- C58H42 glass (at.%, mass density 1.944 g cm⁻³): r2SCAN+rVV10 (remark: a learned potential made the glass; the glass is under strong stress) κ_min (Cahill-Pohl, 300 K) 1.9 W/(m K), high-temperature amorphous limit of thermal conductivity (Cahill–Pohl) 3.3 W/(m K), P-wave velocity VP 10.0 km/s, transverse sound velocity 5.25 km/s
- 54.8PbO-18.3Bi2O3-9.1Al2O3-17.8SiO2 glass (mol%): r2SCAN+rVV10 (remark: a learned potential made the glass) κ_min (Cahill-Pohl, 300 K) 0.46 W/(m K), high-temperature amorphous limit of thermal conductivity (Cahill–Pohl) 0.47 W/(m K), P-wave velocity VP 2.75 km/s, transverse sound velocity 1.48 km/s